1. SiC (silicon carbide) [P6$_3$mc], silicon recoil atom, 4H polytype, on one of the polytype's inequivalent sites, bonded to 4 C, 192-atom cell at 0 K, kicked about 3° off [0001], 3° from pointing at a bonded neighbour, on a line that passes 0.1 Å from the C atom 1.9 Å ahead, one trajectory after a recoil of 61.6 eV: r2SCAN molecular dynamics potential energy over the perfect crystal's (at 3.29 fs) 11.32 eV, potential energy over the perfect crystal's (at 4.99 fs) 23.23 eV, potential energy over the perfect crystal's (at 7.29 fs) 15.61 eV, potential energy over the perfect crystal's (at 10.86 fs) 17.99 eV, potential energy over the perfect crystal's (at 16.66 fs) 24.97 eV, potential energy over the perfect crystal's (at 24.48 fs) 26.82 eV